Computed values

At the r2SCAN+rVV10 level, a sheet of Sb2SSeTe (P21/m) (2 layers) shows a conduction band minimum below the vacuum level of 4.5 eV.